* film of rhombohedral InSe(0001) on InP(111)B: r2SCAN+rVV10 with HSE06 band edges valence band offset ΔEv (positive if lower in InP) -0.904 eV, conduction band offset ΔEc (positive if lower in InP) -1.16 eV
* TaN(11-20) [P-6m2] on an AlGa3N4(010) [wurtzite (11-20)] substrate: r2SCAN+rVV10 closest atomic contact across the interface 2.03 Å, interfacial dipole shift 0.392 eV
* ZnSb2O6(100) on an YPtSb(100) substrate: r2SCAN+rVV10 separation work 2.00 J/m², closest atomic contact across the interface 2.11 Å, interfacial dipole shift 2.59 eV
* AuAl2 on InAlAs2(001): r2SCAN with HSE06 band edges (remark: this method failed a lab check: a barrier's change between two contacts on one III–V crystal; this method failed a lab check: a barrier's change between two nitrides or other such compounds on Si or Ge) Schottky barrier Φn 0.635 eV, Schottky barrier Φp 0.725 eV